beta-Ga2O3 in C2/m, -4.5% biaxial strain in the (001) plane, other dimensions held; DFT-HSE06; calculated smallest direct gap: 4.879 eV; vs measured: unstrained Ga2O3 (β, C2/m): smallest direct gap 4.9 eV (ARPES)
Cl3 I1 N1 V1 in P-1; PET-MAD-S 1.6+D3(BJ) (machine-learned potential); volume: 26 Å³/atom
intermetallic MoNi6Zn in P4/mmm; DFT-PBEsol; volume: 11 Å³/atom
Sr3CuAg2As3 (strontium copper silver arsenide) in R32, at 2 GPa; TM; density of states within about 0.2 eV of the Fermi level: 0.202 states/eV per atom
elpasolite caesium silver bismuth bromide, biaxially strained by +1.5% in the (001) plane; LAK; energy relative to the unstrained cell: 2.057 meV/atom; mean in-plane stress, positive in tension: 0.597 GPa
ZrMo2N (zirconium molybdenum nitride) in P4/nmm; DFT-HSE06; volume: 14 Å³/atom
Na2SnCd2Te4 in C2/m; DFT-HSE06; calculated band gap: 1.2 eV
intermetallic MgRhZn in Amm2, under biaxial strain of +3% in the (100) plane, other dimensions fixed; DFT-PBEsol; density of states within about 0.2 eV of the Fermi level: 0.266 states/eV per atom; energy relative to the unstrained cell: 21.64 meV/atom; mean in-plane stress, positive in tension: 7.391 GPa
Ti2Zn in P-62m; DFT-PBEsol; volume: 16 Å³/atom
PdNiSi2 in Pmm2; vdW-DF2; density of states within about 0.2 eV of the Fermi level: 0.336 states/eV per atom; mean Fermi velocity: 5.911 10⁵ m/s; Drude plasma energy (mean over directions): 5.136 eV; resistivity times mean free path, ρλ (mean over directions): 13.96 10⁻¹⁶ Ω m²
ZrTa3O6 (zirconium tantalum oxide) in R-3; r²SCAN+D3(BJ)-ATM; mean electronic relative permittivity: 6.207; long-wavelength refractive index (mean over directions): 2.491
NaAuBaTe2 (sodium gold barium telluride) in P2/c; optPBE-vdW; mean electron effective mass: 0.39 m_e
nickel monoaluminide in P2_13; DFT (LDA); formation energy: -0.7 eV/atom; vs measured: NiAl (Pm-3m): formation enthalpy -118.4 kJ/mol
intermetallic Zn3PtGa4 in P4/mmm; optB88-vdW; density of states within about 0.2 eV of the Fermi level: 0.367 states/eV per atom
Mg2AuGaSe4 (magnesium gold gallium selenide) in I-42m, at 8 GPa; DFT-HSE06 (remark: without LO-TO splitting); highest zone-center phonon frequency: 345 cm-1
TiGe3C4 in P3m1; DFT-PBEsol; elastic Debye temperature: 618.6 K